When C diffusing along the Σ7 (321) grain boundary with symmetric tilt about [-111] in face-centred cubic Ir is calculated with PBEsol (remark: the same calculation in r2SCAN missed its lab check), the migration barrier of the interstitial C (along [-111]) is 0.67 eV and the migration barrier of the interstitial C (along [1-45]) is 1.05 eV.
We ran one-shot HSE06 on r2SCAN+rVV10 orbitals and geometries on a Pca2_1 Hf0.5Zr0.5O2 (011) slab in vacuum (8 cation layers) (polar axis along c, alternating Hf/Zr layers, 1 F⁻ added to the positive face and 1 F substituted for O on the negative face per 1×2 cell (75 Å²)) (remark: not checked against measurements; the bare film is only metastable) and found that its change in ionisation energy from the bare film (from the bulk band edge, mean of both faces) is 1.14 eV.